{"formula": "C", "sg": "Fd-3m, No. 227", "case": "substitutional As impurity neighboring a substitutional Ge impurity (As_C–Ge_C)", "xc": "HSE06", "remark": "As_C–Ge_C(-1) is lower with its parts further apart", "total magnetic moment in charge state -1 [μB]": 0}
{"formula": "HfSiO4", "sg": "I41/amd", "case": "Al on Si's site next to La on Hf's site", "xc": "HSE06", "remark": "Al_Si–La_Hf can rearrange into a lower defect", "total magnetic moment in charge state 0 [μB]": 0}